DFT results

monoclinic zirconium dioxide in P2_1/c, monoclinic, Ge–Ge defect pair (GeZr–GeZr), charge -2, atom: O with 1 Ge at 1.86 Å and 2 Zr at 2.20 to 2.24 Å, 1.9 Å from the defect / PBEsol ΔSCF on r2SCAN geometries (remark: such values missed their lab check) / ΔEB(O 1s) relative to the same site in the perfect lattice -0.51 eV / ΔEB(O 1s) relative to the perfect-crystal O site average -0.29 eV
amorphous Ga-Zn mixed oxide with a molar Ga-to-Zn ratio of 5:1, O atom (neighbours Ga at 1.94 Å (which has 3 O), Zn at 2.01 Å (4 O), Ga at 2.03 Å (4 O), Ga at 2.05 Å (5 O); 2.3 Å from the defect) at an O vacancy (charge 0; the missing O was bonded to 3 Ga; nearest metals Ga at 1.5 Å, Ga at 1.6 Å, Ga at 2.1 Å, Ga at 3.6 Å and Ga at 3.7 Å) / HSE06 ΔSCF on r2SCAN geometries (remark: not checked against measurements; a learned potential made the glass) / O 1s chemical shift in binding energy, referenced to the average of all O sites in the defect-free film -0.07 eV
amorphous Ga-Zn oxide (Ga:Zn = 1:5), O atom (neighbours Ga at 1.84 Å (which has 4 O), Zn at 1.90 Å (3 O), Zn at 1.95 Å (4 O); 2.86 Å from the defect) at an O vacancy (charge 0; the missing O was bonded to 4 Zn; nearest metals Zn at 1.6 Å, Zn at 1.7 Å, Zn at 1.7 Å, Zn at 2.0 Å and Zn at 3.1 Å) / HSE06 ΔSCF on r2SCAN geometries (remark: not checked against measurements; a learned potential made the glass) / O 1s chemical shift in binding energy, referenced to the average of all O sites in the defect-free film -0.13 eV
hydroxylated α-cristobalite SiO2(101) (single silanols, 4.9 OH/nm²), O atom (in C4H12NO3Si; bonded to 2 O; accepting an H bond from O) of the adsorbed product of the step O-SiH2(NHtBu)* + O3 → O-SiH(NHtBu)(OOOH)* (earlier: SiH2(NHtBu)2 binds at O-H and loses NHtBu as tBuNH2), coverage 0.61 × 10¹⁴ cm⁻² / HSE06 ΔSCF on r2SCAN+rVV10 geometries (remark: not checked against measurements; the product may have lower forms; less sure, as electrons probably drifted into a level that the hole pulls down) / core-level O 1s binding-energy shift relative to O bonded to 2 O in gaseous O3 -6.34 eV
hydroxylated bixbyite Y2O3(111), with 3.1 bridging OH per nm², O atom (in CHO2; bonded to C, and to 2 Y of the surface) of reacted HCOOH (split into CHO2 (on Y) and H (on O)), coverage 0.52 per nm² / PBEsol ΔSCF on r2SCAN+rVV10 geometries (remark: not checked against measurements; other products may be lower) / O 1s XPS chemical shift referenced to the O atom bonded to C in the free HCOOH molecule -2.82 eV
amorphous In-Zn oxide (In:Zn = 5:1), O atom (neighbours In at 2.13 Å (which has 6 O), In at 2.24 Å (5 O), In at 2.25 Å (5 O), In at 2.31 Å (5 O); 2.89 Å from the defect) at an O vacancy holding two H (charge 0; as two H on metals; the missing O was bonded to 3 In; nearest metals In at 2.0 Å, In at 2.1 Å, In at 2.2 Å, In at 3.3 Å and Zn at 3.3 Å) / r2SCAN ΔSCF (remark: not checked against measurements; a learned potential made the glass) / O 1s chemical shift in binding energy, referenced to the average of all O sites in the defect-free film 0.14 eV
amorphous multicomponent oxide with In, Ga and Zn cations in a mole ratio of 2:1:3, O atom (neighbours In at 2.13 Å (which has 5 O), In at 2.16 Å (5 O), In at 2.23 Å (6 O), In at 2.27 Å (6 O); 2.84 Å from the defect) at an O vacancy (charge 0; the missing O was bonded to 1 In, 1 Ga and 1 Zn; nearest metals Ga at 1.7 Å, Zn at 1.7 Å, In at 2.2 Å, In at 3.0 Å and Zn at 3.3 Å) / r2SCAN ΔSCF (remark: not checked against measurements; a learned potential made the glass) / O 1s chemical shift in binding energy, referenced to the average of all O sites in the defect-free film 0.00 eV
alpha-quartz GeO2 in P3121, Al on Ge's site next to a vacancy of O, charge +1, atom: O with 1 Al at 1.70 Å and 1 Ge at 1.71 Å, 1.7 Å from the defect / r2SCAN ΔSCF (remark: such values missed their lab check) / ΔBE(O 1s) vs. defect-free bulk -0.40 eV / initial-state term of ΔEB(O 1s) (defective minus perfect crystal) -0.68 eV / screening contribution to the O 1s binding-energy shift with respect to the pristine crystal 0.28 eV
clean Mo(110) surface, O atom (bonded to C, and to 2 Mo of the surface; one of 2 alike) of intact adsorbed Cr(CO)6, coverage 0.89 × 10¹⁴ cm⁻² / r2SCAN ΔSCF on r2SCAN+rVV10 geometries (remark: not checked against measurements) / ΔBE(O 1s) vs. O bonded to C in Cr(CO)6(g) (adsorbate-free surface work function Φ added) -4.00 eV / O 1s BE shift, initial-state part (adsorbate-free surface WF added, reference: O bonded to C in gas-phase Cr(CO)6) -0.85 eV / O 1s BE shift due to final-state effects, referenced to O bound to C in Cr(CO)6 vapor (WF of the adsorbate-free surface added to the BE) -3.15 eV
amorphous Ga-Zn mixed oxide with a molar Ga-to-Zn ratio of 2:1, O atom (neighbours Ga at 1.86 Å (which has 4 O), Ga at 1.89 Å (4 O), Ga at 1.95 Å (3 O); 3.18 Å from the defect) at an O vacancy (charge 0; the missing O was bonded to 2 Ga and 1 Zn; nearest metals Zn at 1.6 Å, Ga at 1.7 Å, Ga at 2.4 Å, Ga at 3.1 Å and Ga at 3.2 Å) / r2SCAN ΔSCF (remark: not checked against measurements; a learned potential made the glass) / O 1s chemical shift in binding energy, referenced to the average of all O sites in the defect-free film 0.09 eV
2H-MoS2 in P63/mmc, F on S's site next to O on S's site, 2H polytype, at the measured lattice, charge -1, atom: O with 3 Mo at 1.99 to 2.06 Å and 1 F at 2.55 Å, part of the defect / HSE06 ΔSCF on r2SCAN geometries (remark: such values missed their lab check) / O 1s core-level binding energy shift relative to substitutional O on the S site in charge state 0 -0.32 eV
amorphous Ga-Zn mixed oxide with a molar Ga-to-Zn ratio of 1:1, O atom (neighbours Ga at 1.89 Å (which has 4 O), Ga at 1.90 Å (4 O), Ga at 1.99 Å (4 O), Zn at 2.48 Å (4 O); 2.62 Å from the defect) at an O vacancy (charge +2; the missing O was bonded to 1 Ga and 3 Zn; nearest metals Ga at 2.2 Å, Zn at 2.7 Å, Zn at 2.8 Å, Zn at 2.8 Å and Zn at 3.1 Å) / r2SCAN ΔSCF (remark: not checked against measurements; a learned potential made the glass; includes a lasting rearrangement of the glass; without the cell's charged background, about 0.2 eV higher per unit of positive charge) / O 1s chemical shift in binding energy, referenced to the average of all O sites in the defect-free film 1.24 eV
amorphous In-Zn oxide (In:Zn = 1:2), O atom (of a hydroxyl; neighbours Zn at 2.01 Å (which has 3 O), In at 2.12 Å (5 O), In at 2.62 Å (7 O); H at 0.993 Å; 0.99 Å from the defect) at an O vacancy holding two H (charge +2; as one H on metal and a hydroxyl; the missing O was bonded to 1 In and 3 Zn; nearest metals Zn at 1.9 Å, Zn at 2.0 Å, In at 2.2 Å, Zn at 2.2 Å and Zn at 2.8 Å) / LAK ΔSCF on r2SCAN geometries (remark: a learned potential made the glass; without the cell's charged background, about 0.2 eV higher per unit of positive charge) / O 1s chemical shift in binding energy, referenced to the average of all O sites in the defect-free film 1.49 eV
HfO2/SiO2 gate stack on Si(110), O atom (bonded to 2 Si at 1.62 to 1.63 Å with an angle of 132°; 2.6 Å from the defect's centre; 2.2 Å into the amorphous SiO2 from the SiO2/HfO2 interface nearest the channel's upper face) at an O vacancy (charge 0; 1.0 Å into the amorphous SiO2 from the SiO2/HfO2 interface nearest the channel's upper face) in a stack / HSE06 ΔSCF (remark: atoms' shifts narrowly missed their lab check; one small model of the interface) / ΔEB(O 1s) relative to the same atom in the defect-free system -0.63 eV
H-terminated Si(110) (one H per top-layer Si atom), O atom (in OH; bonded to H, and to Si of the surface; donating an H bond to O; one of 2 alike) of reacted H2O2 (split into 2 × OH (on Si)), coverage 0.80 × 10¹⁴ cm⁻² / r2SCAN ΔSCF on r2SCAN+rVV10 geometries (remark: not checked against measurements; other products may be lower) / O 1s binding energy shift relative to the O atom bonded to H and O in gas-phase H2O2 -4.46 eV / initial-state O 1s binding-energy shift referenced to O with H and O neighbors in gas-phase H2O2 -1.20 eV / O 1s final-state shift referenced to the O bonded to O and H in H2O2(g) -3.26 eV
a-HfO2 between two TaN(001) contacts (4.8 extra O/nm²), O atom (bonded to 1 Ta at 2.10 Å and 3 Hf at 2.12 to 2.34 Å; 2.6 Å from the defect's centre; 2.0 Å into the amorphous HfO2 from the electrode's outer plane) at an O vacancy (2.0 Å into the amorphous HfO2 from the electrode's outer plane) in a stack / PBEsol ΔSCF on r2SCAN geometries (remark: atoms' shifts narrowly missed their lab check; one small model of the interface; the stack has a lower, rebuilt form; includes a wider rearrangement of the stack; atoms move off their sites) / ΔEB(O 1s) relative to the same atom in the defect-free system 0.01 eV / O 1s core-level shift in the initial-state approximation, with respect to the same atom in the absence of the defect 0.08 eV / contribution of final-state screening to the oxygen 1s XPS shift compared with the same atom without the defect -0.07 eV
all-amorphous Al2O3-on-InGaZn4O7 stack, O atom (bonded to 1 O at 1.45 Å, 1 Zn at 2.06 Å and 2 In at 2.24 to 2.27 Å; 3.5 Å from the defect's centre; 5.2 Å into the amorphous InGaZn4O7 from the interface) at interstitial O (charge 0; 2.5 Å into the amorphous InGaZn4O7 from the interface) in a stack / HSE06 ΔSCF (remark: atoms' shifts narrowly missed their lab check; one small model of the interface; includes a wider rearrangement of the stack; atoms move off their sites) / ΔBE(O 1s) vs. the interior mean of defect-free amorphous InGaZn4O7 2.47 eV
alpha-aluminum oxide in R-3c, rhombohedral, Ca–Ge defect pair (CaAl–GeAl), charge 0, atom: O with 2 Al at 1.84 to 1.89 Å, 1 Ge at 1.92 Å and 1 Ca at 2.33 Å, 1.9 Å from the defect / r2SCAN ΔSCF (remark: such values missed their lab check) / ΔBE(O 1s) vs. defect-free bulk -0.16 eV / initial-state term of ΔEB(O 1s) (defective minus perfect crystal) 0.12 eV / screening contribution to the O 1s binding-energy shift with respect to the pristine crystal -0.28 eV
4H-silicon carbide in P6_3mc, hexagonal, O–S defect pair (OC–SC), 4H polytype, charge 0, on the C site with 4 Si at 1.89 Å and the C site with 4 Si at 1.88 to 1.90 Å, atom: O with 2 Si at 1.62 to 1.67 Å, part of the defect / r2SCAN ΔSCF (remark: such values missed their lab check) / O 1s core-level binding energy shift relative to substitutional O on the C site in charge state +2 -3.44 eV / O 1s initial-state CLS vs. O_C (q = +2) -3.95 eV / core-hole screening contribution to the O 1s binding-energy shift with respect to substitutional O_C with charge +2 0.51 eV
Hf0.5Zr0.5O2/SiO2 gate stack on Si(001), O atom (bonded to 2 Si at 1.64 to 1.67 Å with an angle of 141°; 3.4 Å from the defect's centre; 1.0 Å into the amorphous SiO2 from the Si/SiO2 interface at the channel's upper face) at a Si dangling bond (backed by three Si) (charge 0; spin moment 1 μB; 0.6 Å into the Si from the Si/SiO2 interface at the channel's upper face) in a stack / HSE06 ΔSCF (remark: atoms' shifts narrowly missed their lab check; one small model of the interface; the mean of any spin-split line) / ΔEB(O 1s) relative to the same atom in the defect-free system -0.01 eV
Si(001)–Al2O3 interface, O atom (bonded to 3 Al at 1.79 to 1.94 Å; 6.4 Å from the defect's centre; 2.8 Å into the amorphous Al2O3 from the interface) at an O vacancy with added 2 H (charge 0; 0.2 Å into the Si from the interface) in a stack / HSE06 ΔSCF (remark: atoms' shifts narrowly missed their lab check; one small model of the interface; includes a wider rearrangement of the stack) / ΔEB(O 1s) relative to the same atom in the defect-free system 0.07 eV
amorphous multicomponent oxide with In, Ga and Zn cations in a mole ratio of 3:1:1, O atom (neighbours Ga at 1.92 Å (which has 5 O), In at 2.10 Å (5 O), In at 2.15 Å (6 O); 2.5 Å from the defect) at an O vacancy holding one H (charge -1; as H on metal; the missing O was bonded to 2 In and 1 Ga; nearest metals In at 2.0 Å, Ga at 2.2 Å, In at 2.3 Å, In at 3.4 Å and Ga at 3.6 Å) / r2SCAN ΔSCF (remark: not checked against measurements; a learned potential made the glass; metals trap two of the electrons, and in HSE06 such forms are almost never as stable as charge +1; without the cell's charged background, about 0.2 eV higher per unit of positive charge) / O 1s chemical shift in binding energy, referenced to the average of all O sites in the defect-free film 0.39 eV
amorphous In-Ga-Zn oxide (In:Ga:Zn = 3:2:1), O atom (neighbours Ga at 1.84 Å (which has 4 O), Ga at 2.08 Å (6 O), In at 2.13 Å (4 O), In at 2.39 Å (6 O)), defect-free, quenched sample 5 / r2SCAN ΔSCF (remark: not checked against measurements; a learned potential made the glass) / O 1s chemical shift in binding energy, referenced to the average of all O sites in the defect-free film 0.58 eV
amorphous multicomponent oxide with In, Ga and Zn cations in a mole ratio of 1:3:6, O atom (neighbours Ga at 1.86 Å (which has 4 O), Zn at 1.99 Å (4 O), Zn at 2.02 Å (3 O), Zn at 2.03 Å (5 O); 2.54 Å from the defect) at an O vacancy holding one H (charge +1; as H on metal; the missing O was bonded to 1 In, 1 Ga and 2 Zn; nearest metals Zn at 1.9 Å, Zn at 2.0 Å, Ga at 2.4 Å, In at 2.4 Å and Zn at 2.9 Å) / HSE06 ΔSCF on r2SCAN geometries (remark: not checked against measurements; a learned potential made the glass; without the cell's charged background, about 0.2 eV higher per unit of positive charge) / O 1s chemical shift in binding energy, referenced to the average of all O sites in the defect-free film 0.73 eV
SiO2/4H-SiC(11-20), O atom (bonded to 3 Si at 1.82 to 1.84 Å; 0.3 Å from the defect's centre; 2.5 Å into the 4H-SiC from the interface) at a C vacancy (charge +1; spin moment 1 μB; 2.2 Å into the 4H-SiC from the interface) in a stack / r2SCAN ΔSCF on HSE06 geometries (remark: atoms' shifts narrowly missed their lab check; one small model of the interface; the mean of any spin-split line; atoms move off their sites) / ΔEB(O 1s) relative to the same atom in the defect-free system 1.90 eV
all-amorphous Al2O3-on-SiO2 stack, O atom (bonded to 3 Al at 1.79 to 1.90 Å; 3.4 Å from the defect's centre; 3.8 Å into the amorphous Al2O3 from the other interface) at an O vacancy (charge +2; 4.4 Å into the amorphous Al2O3 from the interface) in a stack / HSE06 ΔSCF (remark: atoms' shifts narrowly missed their lab check; one small model of the interface; includes a wider rearrangement of the stack) / ΔBE(O 1s) vs. the interior mean of defect-free amorphous Al2O3 1.18 eV
amorphous SiO2 on amorphous InGaZnO4 (model 2), O atom (bonded to 2 Si at 1.61 to 1.62 Å with an angle of 142°; 2.9 Å from the defect's centre; 2.4 Å into the amorphous SiO2 from the interface) at an O vacancy with added Cl (charge +1; 0.4 Å into the amorphous SiO2 from the interface) in a stack / r2SCAN ΔSCF on HSE06 geometries (remark: atoms' shifts narrowly missed their lab check; one small model of the interface; includes a wider rearrangement of the stack; includes this model's interface dipole) / ΔBE(O 1s) vs. the interior mean of defect-free amorphous InGaZnO4 2.31 eV
amorphous In-Ga mixed oxide with a molar In-to-Ga ratio of 2:1, O atom (neighbours Ga at 1.97 Å (which has 4 O), In at 2.17 Å (5 O), In at 2.22 Å (6 O), In at 2.24 Å (5 O); 2.65 Å from the defect) at an O vacancy (charge 0; the missing O was bonded to 4 In; nearest metals In at 1.8 Å, In at 1.9 Å, In at 2.4 Å, In at 2.5 Å and Ga at 3.5 Å) / r2SCAN ΔSCF (remark: not checked against measurements; a learned potential made the glass) / O 1s chemical shift in binding energy, referenced to the average of all O sites in the defect-free film 0.69 eV
bare β-Si3N4(0001), O atom (bonded to C, and to Si of the surface; one of 2 alike) of intact adsorbed Mo(CO)6, coverage 0.67 per nm² / HSE06 ΔSCF on r2SCAN+rVV10 geometries (remark: not checked against measurements; the surface is metastable, as it has a lower form; at best metastable, as a reacted form is lower) / core-level O 1s binding-energy shift relative to O bonded to C in gaseous hexacarbonylmolybdenum -1.77 eV
ceria (cerium dioxide), O vacancy (VO), charge +2, atom: O with 4 Ce at 2.30 to 2.50 Å, 2.5 Å from the defect / PBEsol ΔSCF on r2SCAN geometries (remark: such values missed their lab check) / ΔBE(O 1s) vs. defect-free bulk 0.25 eV
all-amorphous Al2O3-on-InGaZnO4 stack, O atom (bonded to 1 H at 0.97 Å, 1 Ga at 1.85 Å and 1 Zn at 1.94 Å; bonded to the added H; 1.5 Å into the amorphous InGaZnO4 from the interface) at Sn on Ga's site with added H (charge +2; 2.0 Å into the amorphous InGaZnO4 from the interface) in a stack / PBEsol ΔSCF on HSE06 geometries (remark: atoms' shifts narrowly missed their lab check; one small model of the interface; includes a wider rearrangement of the stack) / ΔBE(O 1s) vs. the interior mean of defect-free amorphous InGaZnO4 1.77 eV / O 1s binding energy shift due to initial-state effects, relative to the line averaged over the interior of the amorphous InGaZnO4 before the defect is introduced 0.65 eV / final-state term in ΔEB(O 1s), taking the interior mean of the defect-free amorphous InGaZnO4 as zero 1.12 eV
amorphous In-Zn mixed oxide with a molar In-to-Zn ratio of 2:1, O atom (neighbours In at 2.08 Å (which has 5 O), In at 2.23 Å (6 O), In at 2.24 Å (5 O), In at 2.28 Å (6 O)), sample 3, generated by quenching, no defect introduced / LAK ΔSCF on r2SCAN geometries (remark: not checked against measurements; a learned potential made the glass) / O 1s chemical shift in binding energy, referenced to the average of all O sites in the defect-free film 0.00 eV